Calculated properties

Task: estimate the DFT-r2SCAN result for a LaYO3(02-21) slab [R-3].
Answer: surface energy γ 0.85 J m-2

Q: What does DFT-r2SCAN give for the (11-1) surface of Cs5In(CN2)3 [P1]?
A: The surface energy γ is 0.17 J m-2.

Q: What does DFT-r2SCAN give for the (001) surface of Sc3HfB6 [Amm2]?
A: The surface energy γ is 1.36 J m-2.

Task: estimate the r2SCAN+rVV10 result for the (111) surface of CsYTe4 [P4/nmm].
Answer: surface energy γ 0.36 J m-2

Task: estimate the DFT-r2SCAN result for a B20 RuGe(110) slab [P2_13].
Answer: surface energy γ 1.81 J m-2

Q: What does r2SCAN+rVV10 give for an orthorhombic CsPbBr3(100) slab (remark: perhaps lowered by a distortion)?
A: The surface energy γ is 0.22 J m-2.

Task: estimate the DFT-r2SCAN result for the (100) surface of Zr6Pd16Si7 [Fm-3m].
Answer: surface energy γ 1.92 J m-2

Task: estimate the DFT-r2SCAN result for a SrCu2Al3(20-21) slab [P6/mmm].
Answer: surface energy γ 1.20 J m-2

Q: What does DFT-r2SCAN give for a BaW24Al4B24As2(001) slab [P-42m]?
A: The surface energy γ is 0.58 J m-2.

Q: What does DFT-r2SCAN give for a Sr6AlZr2Ge2TaO18(112) slab [I4/m]?
A: The surface energy γ is 1.33 J m-2.

Q: What does r2SCAN+rVV10 give for a LiMgMnIn14As16(010) slab [Fmm2]?
A: The surface energy γ is 0.70 J m-2.

Q: What does DFT-r2SCAN give for a V5W3Re10Al2(001) slab [I4/mmm]?
A: The surface energy γ is 3.52 J m-2.

Task: estimate the r2SCAN+rVV10 result for a Pt9Ge2As6(311) slab [Fm-3m] (remark: perhaps lowered by a distortion).
Answer: surface energy γ 1.20 J m-2

Q: What does DFT-r2SCAN give for the (110) surface of Fe3CoB8 [Pm]?
A: The surface energy γ is 2.34 J m-2.

Task: estimate the r2SCAN+rVV10 result for a BaCuN(112) slab [P4_2/mmc].
Answer: surface energy γ 0.83 J m-2

Q: What does r2SCAN+rVV10 give for the (100) surface of TlZn2Cl5 [Fd-3m] (remark: perhaps lowered by a distortion)?
A: The surface energy γ is 0.20 J m-2.